Calculations on tetragonal MoPt4Rh3 (I4/mmm, No. 139) with DFT-r2SCAN yield a reflectance at 589 nm of 72.84 %, a refractive index at 589 nm of 2.967, an extinction coefficient at 589 nm of 5.289, a refractive index at 193 nm of 0.983 and an extinction coefficient at 193 nm of 1.900.

With WC, we obtain for tetragonal Ag5Mg4Ta (P4/mmm, No. 123) a reflectance at 589 nm of 70.60 %, a refractive index at 589 nm of 1.976, an extinction coefficient at 589 nm of 4.246, a refractive index at 193 nm of 1.031 and an extinction coefficient at 193 nm of 1.423.

Calculations on hexagonal GeN2Sc3 (P63/mmc, No. 194) (under an applied pressure of 6 GPa) with TPSS yield a reflectance at 589 nm of 50.08 %, a refractive index at 589 nm of 2.606, an extinction coefficient at 589 nm of 2.807, a refractive index at 193 nm of 2.000 and an extinction coefficient at 193 nm of 1.877.

Calculations on monoclinic Au3Cu3Pt2 (P2/m, No. 10) (P2/m ordering, 53% unlike pairs) with DFT-PBEsol yield a reflectance at 589 nm of 66.24 %, a refractive index at 589 nm of 1.748, an extinction coefficient at 589 nm of 3.628 and an extinction coefficient at 193 nm of 1.573.

With DFT-PBEsol, we obtain for tetragonal ordered Ba0.5Sr0.5Co2P4 (P4/mmm, No. 123) a reflectance at 589 nm of 44.26 %, a refractive index at 589 nm of 3.038, an extinction coefficient at 589 nm of 2.344, a refractive index at 193 nm of 2.104 and an extinction coefficient at 193 nm of 1.737.

With r2SCAN+D3(BJ), we obtain for monoclinic GaS3Sb3Te3 (Pm, No. 6) (uniaxial [010] strain of -1%) a reflectance at 589 nm of 53.78 %, a refractive index at 589 nm of 4.628, an extinction coefficient at 589 nm of 2.894, a refractive index at 193 nm of 1.195 and an extinction coefficient at 193 nm of 1.710.

Calculations on tetragonal AsCaRh (P42/mmc, No. 131) with DFT-r2SCAN (remark: doubtful) yield a reflectance at 589 nm of 56.10 %, a refractive index at 589 nm of 1.048, an extinction coefficient at 589 nm of 2.314 and a refractive index at 193 nm of 1.691.

Calculations on orthorhombic ordered GeSe0.5S1.5 (Pmc21, No. 26) with DFT-r2SCAN yield a reflectance at 589 nm of 38.88 %, an extinction coefficient at 589 nm of 1.175, a refractive index at 193 nm of 1.500 and an extinction coefficient at 193 nm of 2.218.